DFT results

Task: estimate the SCAN result for Cs2InBiF6 (space group Fm-3m, #225).
Answer: CBM effective mass 0.38 mₑ